Simulation summary

[r2SCAN with semicore states] InGaZnO4 with an amorphous structure, O atom (bonded to 1 In, 1 Ga and 1 Zn at 1.80 to 2.21 Å), defect-free, melt-quenched sample 3 (remark: such values missed their lab check; a learned potential made the glass): ¹⁷O C_Q = -5.58 MHz